First-principles data

According to optB88-vdW, IrSi in P21/c has a N(E) within ~0.2 eV of EF of 0.108 states/eV per atom.
According to v2-sregTM, PdNiSn2 in P4mm (+4.5% biaxial strain in the (001) plane, other dimensions held) has a N(E) within ~0.2 eV of EF of 0.462 states/eV per atom and a ⟨vF⟩ of 5.347 10⁵ m/s.
According to PBEsol, W2Mo in Cmcm, #63 ((001) biaxial strain, ε = +1.6%) has a N(E) within ~0.2 eV of EF of 0.515 states/eV per atom, a ΔE vs. the undeformed cell of 12.64 meV atom⁻¹ and a mean biaxial stress (tension positive) of 7.766 GPa.
According to r²SCAN, AlAuB4 in P6/mmm, #191 (at p = 6 GPa) has a N(E) within ~0.2 eV of EF of 0.132 states/eV per atom.